Simulation summary

r2SCAN gives the (0 0 1) facet of LiSr2ReN4 (lithium strontium rhenium nitride) (P2_1/m) (top layer Sr, then N, from the bulk band edges) an E_vac − E_CBM of 1.0 eV.

HSE06 predicts that an O vacancy complexed with a H interstitial (V_O–H_i) in rutile (TiO2) (remark: sensitive to the host's soft mode; v_O–H_i(+3) may not be converged) has a pair binding energy (V_O (q = +2) + H_i (q = +1) ⇌ (V_O-H_i) (q = +3), energy released on pairing) of -0.04 eV.

HSE06 gives La substituting for Zr complexed with Sr substituting for Zr (LaZr–SrZr) in monoclinic ZrO2 (P2_1/c) (remark: the host may rearrange around La_Zr–Sr_Zr(-1)) a metastable charge-state transition level (-1/-2) referenced to the VBM of 2.23 eV and a metastable charge-state transition level (-1/-2) under the CBM of 2.97 eV.

HSE06 predicts that Ga on Sn's site in SnS2 (R-3m) (site 6c at 0 0 0.44) (remark: further charges may be stable) has a charge-state transition level (+1/-1) referenced to the VBM of 0.68 eV and a charge-state transition level (+1/-1) under the CBM of 1.58 eV.